DFT results

We ran GGA-PBEsol on ScNi2Al [P63/mmc] and found that its bulk elastic modulus is 131 GPa.

We ran HSE on Ti3TaGe2 [P-3m1] and found that its bulk elastic modulus is 159 GPa.

We ran Hartree-Fock on CdZnAl4O8 [R3m] and found that its bulk elastic modulus is 212 GPa.

When Cu5Cr [#123] is calculated with GGA-PBEsol (remark: not the ground state; doubtful), the bulk elastic modulus is 186 GPa.

When Pd2FeAu [P4/mmm] is calculated with HSE (remark: doubtful: it relaxed to a cell whose proportions differ from the given one's by over 8%), the bulk elastic modulus is 158 GPa.

We ran r²SCAN on CsPN2 [#227] and found that its bulk elastic modulus is 180 GPa.

We ran PET-OMat-S (machine-learned potential) on HgCd4S3Te2 [#160] and found that its bulk elastic modulus is 42 GPa.

We ran PET-OMat-S (machine-learned potential) on Zr6IrPd [I4/mmm] and found that its bulk elastic modulus is 115 GPa.